| formula | system | theory | remark | electronic energy of the quartet relative to the doublet [eV] |
|---|---|---|---|---|
| gaseous RuO(OH)2⁺ | doublet, cation of: dihydroxooxoruthenium | ωB97M-V//ωB97X-D3(BJ) | - | 0.28 |
| gaseous Mo(CO)(PMe3)⁻ | doublet, anion of: carbonyl(trimethylphosphine)molybdenum | PBE0-D3(BJ)//ωB97X-D3(BJ) | a ground state's spin is unsure | -0.01 |
| gaseous PtOBr2⁺ | doublet, cation of: dibromooxoplatinum | B2GP-PLYP-D3(BJ)//ωB97X-D3(BJ) | - | 0.61 |
| gaseous IrOCl⁺ | doublet, cation of: chlorooxoiridium | PBE0-D3(BJ)//ωB97X-D3(BJ) | - | 0.31 |
| gaseous MoCp2Me2⁻ | doublet, anion of: bis(cyclopentadienyl)dimethylmolybdenum | ωB97M-V//ωB97X-D3(BJ) | - | 0.20 |
| gaseous TaFCl2⁻ | doublet, anion of: dichlorofluorotantalum | r2SCAN-D4//ωB97X-D3(BJ) | - | 0.10 |
| gaseous WF2(NH2) | name: amidodifluorotungsten | B2GP-PLYP-D3(BJ)//ωB97X-D3(BJ) | a ground state's spin is unsure | 0.02 |
| gaseous MoO(acac) | name: (acetylacetonato)oxomolybdenum | r2SCAN-D4//ωB97X-D3(BJ) | a ground state's spin is unsure | 0.08 |
| gaseous TaEtCl2⁻ | doublet, anion of: dichloro(ethyl)tantalum | ωB97M-V//ωB97X-D3(BJ) | a ground state's spin is unsure | 0.08 |
| gaseous CoI(CO)3⁺ | doublet, cation of: tricarbonyliodocobalt | B2GP-PLYP-D3(BJ)//ωB97X-D3(BJ) | a ground state's spin is unsure | 0.41 |
| gaseous TaMe3⁻ | doublet, anion of: trimethyltantalum | PBE0-D3(BJ)//ωB97X-D3(BJ) | a ground state's spin is unsure | -0.04 |
| gaseous RuO(OH) | name: hydroxooxoruthenium | PBE0-D3(BJ)//ωB97X-D3(BJ) | a ground state's spin is unsure | 0.12 |
| gaseous RuOCl2⁺ | doublet, cation of: dichlorooxoruthenium | B2GP-PLYP-D3(BJ)//ωB97X-D3(BJ) | spin-contaminated | 0.08 |
| gaseous Ru(PhEt)⁺ | doublet, cation of: (ethylbenzene)ruthenium | ωB97M-V//ωB97X-D3(BJ) | - | 0.38 |
| gaseous ReO(NH2)⁻ | doublet, anion of: amidooxorhenium | B2GP-PLYP-D3(BJ)//ωB97X-D3(BJ) | a ground state's spin is unsure | 0.30 |
| gaseous RuFCl3⁺ | doublet, cation of: trichlorofluororuthenium | PBE0-D3(BJ)//ωB97X-D3(BJ) | - | 0.17 |
| gaseous HfCpMe⁻ | doublet, anion of: (cyclopentadienyl)(methyl)hafnium | PBE0-D3(BJ)//ωB97X-D3(BJ) | - | 0.27 |
| gaseous WF2Cl2⁻ | doublet, anion of: dichlorodifluorotungsten | ωB97M-V//ωB97X-D3(BJ) | - | 0.19 |
| gaseous IrOBr3⁻ | doublet, anion of: tribromooxoiridium | r2SCAN-D4//ωB97X-D3(BJ) | - | 0.01 |
| gaseous CoBr(CO)3⁺ | doublet, cation of: bromotricarbonylcobalt | r2SCAN-D4//ωB97X-D3(BJ) | a ground state's spin is unsure | 0.31 |
| gaseous PdO2⁻ | doublet, anion of: palladium dioxide | B2GP-PLYP-D3(BJ)//ωB97X-D3(BJ) | a ground state's spin is unsure | 0.17 |
| gaseous HfCpH⁻ | doublet, anion of: (cyclopentadienyl)hydridohafnium | B2GP-PLYP-D3(BJ)//ωB97X-D3(BJ) | spin-contaminated | 0.32 |
| gaseous Rh(NMe2)3⁺ | doublet, cation of: tris(dimethylamido)rhodium | B2GP-PLYP-D3(BJ)//ωB97X-D3(BJ) | a structure keeps a stray imaginary mode | 1.25 |
| gaseous Fe(CO)3(PH3)⁺ | doublet, cation of: tricarbonyl(phosphine)iron | ωB97M-V//ωB97X-D3(BJ) | a ground state's spin is unsure | -0.10 |
| gaseous RuO2F | name: fluorodioxoruthenium | B2GP-PLYP-D3(BJ)//ωB97X-D3(BJ) | - | 0.78 |
| gaseous IrCl3⁺ | doublet, cation of: iridium trichloride | r2SCAN-D4//ωB97X-D3(BJ) | a ground state's spin is unsure | 0.00 |
| gaseous IrF3⁺ | doublet, cation of: iridium trifluoride | PBE0-D3(BJ)//ωB97X-D3(BJ) | a ground state's spin is unsure | -0.04 |
| gaseous RuOI2⁺ | doublet, cation of: diiodooxoruthenium | PBE0-D3(BJ)//ωB97X-D3(BJ) | - | 0.20 |
| gaseous Ru(CO)(PH3)⁺ | doublet, cation of: carbonyl(phosphine)ruthenium | PBE0-D3(BJ)//ωB97X-D3(BJ) | - | 0.31 |
| gaseous Ru(O)H2⁻ | doublet, anion of: dihydridooxoruthenium | PBE0-D3(BJ)//ωB97X-D3(BJ) | - | 0.32 |
| gaseous Hf(MeCp)(NMe2)⁻ | doublet, anion of: (dimethylamido)(methylcyclopentadienyl)hafnium | PBE0-D3(BJ)//ωB97X-D3(BJ) | - | 0.30 |
| gaseous B(PH3) | name: (phosphine)boron | r2SCAN-D4//ωB97X-D3(BJ) | a ground state's spin is unsure | -0.05 |